The band of the antisymmetric deformation of CH3 bonded to Si (2 modes per cell) at the reacting site after the step SiH3CH3(g) → SiH2CH3* + H* (at an adatom and the nearest rest atom (bare Si and bare Si)) on clean Si(111)-2×2 with adatoms (cell area 1.5 nm²) was studied in r2SCAN+rVV10 (remark: not checked against measurements; this method's intensities are noisy on Si and Ge, and weak ones by twofold or more; the product may have lower forms), where its IR intensity per cell with the field normal to the surface equals 0.5 km/mol.